Computed values

| Crystal | Case | Functional | Remark | Result |
|---|---|---|---|---|
| amorphous InGaO_x (In/Ga = 1/1) | O atom (bonded to 2 In and 2 Ga; 3.94 Å from the defect) at interstitial H (charge -1; as a hydroxyl; nearest metals In at 2.4 Å, Ga at 2.5 Å, In at 2.5 Å, In at 2.7 Å and Ga at 3.0 Å) | DFT-r2SCAN | such values missed their lab check; a learned potential made the glass; metals trap two of the electrons, and in HSE06 such forms are almost never as stable as charge +1; includes a lasting rearrangement of the glass; the sign means little, as η is near 1 | C_Q(¹⁷O) 1.87 MHz; quadrupolar asymmetry 0.95 |
| InGaZnO4 in a low-density amorphous state at 4.75 g/cm³ | O atom (bonded to 3 In; 2.03 Å from the defect) at interstitial H (charge +1; as a hydroxyl; nearest metals Ga at 2.5 Å, In at 2.8 Å, In at 2.9 Å, In at 3.0 Å and In at 3.0 Å) | DFT-r2SCAN | such values missed their lab check; a learned potential made the glass; includes a lasting rearrangement of the glass | C_Q(¹⁷O) 3.69 MHz; quadrupolar asymmetry 0.68 |
| amorphous indium gallium zinc oxide with an atomic ratio of In:Ga:Zn = 3:1:2 | O atom (bonded to 3 In and 1 Zn; 3.23 Å from the defect) at an O vacancy holding one H (charge -1; as H on metal; the missing O was bonded to 3 In; nearest metals In at 1.5 Å, In at 2.2 Å, Ga at 2.5 Å, In at 2.7 Å and In at 3.5 Å) | HSE06 on r2SCAN geometries | such values missed their lab check; a learned potential made the glass; it may ionize in a larger cell; metals trap two of the electrons, and in HSE06 such forms are almost never as stable as charge +1; includes a lasting rearrangement of the glass | C_Q(¹⁷O) 2.36 MHz |
| amorphous InZnO_x (In/Zn = 1/1) | O atom (bonded to 1 In and 3 Zn; 2.78 Å from the defect) at an O vacancy holding one H (charge -1; as H on metal; the missing O was bonded to 3 In and 1 Zn; nearest metals In at 1.7 Å, In at 2.3 Å, In at 2.5 Å, In at 2.5 Å and Zn at 3.5 Å) | DFT-r2SCAN | such values missed their lab check; a learned potential made the glass; it may ionize in a larger cell; metals trap two of the electrons, and in HSE06 such forms are almost never as stable as charge +1 | C_Q(¹⁷O) -1.73 MHz; quadrupolar asymmetry 0.47 |
| amorphous indium gallium zinc oxide with an atomic ratio of In:Ga:Zn = 1:3:2 | O atom (bonded to 1 Ga and 2 Zn; 3.27 Å from the defect) at interstitial H (charge -1; as H on metal; nearest metals Zn at 1.6 Å, In at 2.1 Å, Ga at 2.4 Å, Ga at 3.1 Å and Ga at 3.2 Å) | HSE06 on r2SCAN geometries | such values missed their lab check; a learned potential made the glass; usually not the lowest form at this charge; includes a lasting rearrangement of the glass | C_Q(¹⁷O) 4.56 MHz |
| amorphous GaZnO_x (Ga/Zn = 1/1) | O atom (bonded to 1 Ga and 3 Zn; 3.11 Å from the defect) at an O vacancy (charge 0; the missing O was bonded to 2 Ga and 1 Zn; nearest metals Ga at 1.4 Å, Zn at 1.8 Å, Ga at 2.1 Å, Ga at 3.3 Å and Zn at 3.3 Å) | DFT-r2SCAN | such values missed their lab check; a learned potential made the glass | C_Q(¹⁷O) -3.52 MHz; quadrupolar asymmetry 0.88 |
| amorphous indium gallium zinc oxide with an atomic ratio of In:Ga:Zn = 2:1:1 | O atom (bonded to 1 In and 2 Ga; 2.84 Å from the defect) at an O vacancy (charge 0; the missing O was bonded to 1 In, 1 Ga and 1 Zn; nearest metals Ga at 1.5 Å, In at 1.7 Å, Zn at 2.0 Å, Ga at 3.1 Å and Zn at 3.5 Å) | DFT-r2SCAN | such values missed their lab check; a learned potential made the glass | C_Q(¹⁷O) 5.56 MHz; quadrupolar asymmetry 0.27 |
| amorphous indium gallium zinc oxide with an atomic ratio of In:Ga:Zn = 10:1:1 | O atom (bonded to 4 In; 2.65 Å from the defect) at interstitial H (charge -1; as a hydroxyl; nearest metals Ga at 2.4 Å, In at 2.4 Å, Zn at 2.6 Å, In at 2.8 Å and In at 3.1 Å) | DFT-r2SCAN | such values missed their lab check; a learned potential made the glass; metals trap two of the electrons, and in HSE06 such forms are almost never as stable as charge +1; includes a lasting rearrangement of the glass | C_Q(¹⁷O) -3.17 MHz; quadrupolar asymmetry 0.26 |
| amorphous In-Ga-Zn oxide (In:Ga:Zn = 1:1:2) | O atom (bonded to 1 In, 1 Ga and 2 Zn; to 1 In, 1 Ga and 1 Zn without the defect; 3.31 Å from the defect) at an O vacancy (charge 0; the missing O was bonded to 2 Ga and 1 Zn; nearest metals Ga at 1.6 Å, Ga at 1.6 Å, Zn at 2.4 Å, Zn at 3.2 Å and Zn at 3.6 Å) | DFT-r2SCAN | such values missed their lab check; a learned potential made the glass | C_Q(¹⁷O) 3.57 MHz; quadrupolar asymmetry 0.30 |
| amorphous InGaO_x (In/Ga = 3/1) | O atom (bonded to 4 In at 2.17 to 2.35 Å), defect-free, quenched sample 3 | HSE06 on r2SCAN geometries | such values missed their lab check; a learned potential made the glass | C_Q(¹⁷O) 2.65 MHz |
| amorphous indium gallium zinc oxide with an atomic ratio of In:Ga:Zn = 2:2:1 | O atom (bonded to 1 In, 1 Ga and 1 Zn at 1.81 to 2.04 Å), defect-free, quenched sample 5 | DFT-r2SCAN | such values missed their lab check; a learned potential made the glass | C_Q(¹⁷O) 6.31 MHz; quadrupolar asymmetry 0.37 |
| amorphous In2O3 | O atom (bonded to 4 In; 2.79 Å from the defect) at an O vacancy holding two H (charge 0; as two H on metals; the missing O was bonded to 4 In; nearest metals In at 2.1 Å, In at 2.4 Å, In at 2.7 Å, In at 2.8 Å and In at 3.5 Å) | HSE06 on r2SCAN geometries | such values missed their lab check; a learned potential made the glass; includes a lasting rearrangement of the glass; the sign means little, as η is near 1 | C_Q(¹⁷O) 2.95 MHz |
| amorphous In-Ga-Zn oxide (In:Ga:Zn = 5:1:6) | O atom (of a hydroxyl; neighbours Zn at 2.10 Å (which has 4 O), In at 2.25 Å (6 O), In at 2.32 Å (6 O); H at 0.973 Å; 0.97 Å from the defect) at interstitial H (charge +1; as a hydroxyl; nearest metals Zn at 2.3 Å, Zn at 2.5 Å, In at 2.5 Å, In at 2.7 Å and In at 2.9 Å) | DFT-r2SCAN | such values missed their lab check; a learned potential made the glass | C_Q(¹⁷O) -6.38 MHz; quadrupolar asymmetry 0.32 |
| amorphous Ga2O3 | O atom (bonded to 3 Ga at 1.84 to 1.90 Å), defect-free, quenched sample 3 | DFT-r2SCAN | such values missed their lab check; a learned potential made the glass | C_Q(¹⁷O) 5.29 MHz; quadrupolar asymmetry 0.54 |
| amorphous InZnO_x (In/Zn = 1/3) | O atom (bonded to 2 In and 2 Zn; to 3 In and 2 Zn without the defect; 2.84 Å from the defect) at an O vacancy holding one H (charge -1; as H on metal; the missing O was bonded to 1 In and 3 Zn; nearest metals Zn at 2.0 Å, Zn at 2.1 Å, Zn at 2.4 Å, In at 2.5 Å and Zn at 3.1 Å) | LAK on r2SCAN geometries | such values missed their lab check; a learned potential made the glass; it may ionize in a larger cell; metals trap two of the electrons, and in HSE06 such forms are almost never as stable as charge +1; includes a lasting rearrangement of the glass | C_Q(¹⁷O) 1.50 MHz |
| amorphous In-Ga-Zn oxide (In:Ga:Zn = 1:2:1) | O atom (bonded to 1 In and 2 Ga; 3.68 Å from the defect) at interstitial H (charge +1; as a hydroxyl; nearest metals Ga at 2.4 Å, In at 2.6 Å, In at 2.7 Å, In at 2.9 Å and In at 3.0 Å) | DFT-r2SCAN | such values missed their lab check; a learned potential made the glass | C_Q(¹⁷O) -4.66 MHz; quadrupolar asymmetry 0.68 |
| amorphous indium gallium zinc oxide with an atomic ratio of In:Ga:Zn = 3:1:1 | O atom (bonded to 2 In, 1 Ga and 1 Zn at 2.05 to 2.12 Å), defect-free, quenched sample 3 | HSE06 on r2SCAN geometries | such values missed their lab check; a learned potential made the glass | C_Q(¹⁷O) 2.06 MHz |
| amorphous In-Zn oxide (In:Zn = 1:2) | O atom (bonded to 4 Zn; 3.38 Å from the defect) at an O vacancy (charge 0; the missing O was bonded to 1 In and 3 Zn; nearest metals In at 1.3 Å, Zn at 1.7 Å, Zn at 2.4 Å, Zn at 2.6 Å and Zn at 3.5 Å) | DFT-r2SCAN | such values missed their lab check; a learned potential made the glass | C_Q(¹⁷O) 2.75 MHz; quadrupolar asymmetry 0.84 |
| amorphous In-Zn oxide (In:Zn = 2:1) | O atom (bonded to 3 In and 1 Zn; 3.24 Å from the defect) at an O vacancy (charge 0; the missing O was bonded to 3 In; nearest metals In at 1.6 Å, In at 2.0 Å, In at 2.3 Å, In at 3.6 Å and In at 3.6 Å) | HSE06 on r2SCAN geometries | such values missed their lab check; a learned potential made the glass; it may ionize in a larger cell | C_Q(¹⁷O) -3.00 MHz |
| amorphous indium gallium zinc oxide with an atomic ratio of In:Ga:Zn = 1:1:4 | O atom (bonded to 1 In, 1 Ga and 1 Zn; to 1 In and 3 Zn without the defect; 2.09 Å from the defect) at an O vacancy (charge +2; the missing O was bonded to 1 Ga and 3 Zn; nearest metals Zn at 1.8 Å, Zn at 2.3 Å, Zn at 2.3 Å, Ga at 2.3 Å and Ga at 3.2 Å) | HSE06 on r2SCAN geometries | such values missed their lab check; a learned potential made the glass; includes a lasting rearrangement of the glass | C_Q(¹⁷O) 3.62 MHz |
| amorphous indium gallium zinc oxide with an atomic ratio of In:Ga:Zn = 4:1:1 | O atom (bonded to 2 In and 1 Ga at 1.84 to 2.06 Å), defect-free, quenched sample 3 | DFT-r2SCAN | such values missed their lab check; a learned potential made the glass | C_Q(¹⁷O) 4.10 MHz; quadrupolar asymmetry 0.82 |
| amorphous indium gallium zinc oxide with an atomic ratio of In:Ga:Zn = 4:2:3 | O atom (bonded to 2 In and 1 Ga; 2.78 Å from the defect) at interstitial H (charge -1; as H on metal; nearest metals Ga at 1.8 Å, In at 1.8 Å, Zn at 2.5 Å, In at 2.8 Å and Ga at 2.8 Å) | HSE06 on r2SCAN geometries | such values missed their lab check; a learned potential made the glass; usually not the lowest form at this charge | C_Q(¹⁷O) 5.29 MHz |
| amorphous Ga-Zn oxide (Ga:Zn = 1:2) | O atom (bonded to 2 Ga and 1 Zn; 3.35 Å from the defect) at interstitial H (charge -1; as H on metal; nearest metals Zn at 1.6 Å, Zn at 1.8 Å, Zn at 2.8 Å, Zn at 3.2 Å and Ga at 3.3 Å) | HSE06 on r2SCAN geometries | such values missed their lab check; a learned potential made the glass; usually not the lowest form at this charge; includes a lasting rearrangement of the glass | C_Q(¹⁷O) 5.62 MHz |
| amorphous indium gallium zinc oxide with an atomic ratio of In:Ga:Zn = 2:3:1 | O atom (bonded to 3 Ga at 1.89 to 1.95 Å), defect-free, quenched sample 2 | r2SCAN with semicore states | such values missed their lab check; a learned potential made the glass | C_Q(¹⁷O) 4.79 MHz |